DFT results

Task: estimate the DFT (r2SCAN) result for Ga5Mg6Sn in Immm, No. 71.
Answer: volume-normalized absorption cross section of a small nanosphere in water (400–700 nm) 8.2 μm²/μm³ and volume-normalized absorption cross section of a small nanosphere in water (700–1350 nm) 3.0 μm²/μm³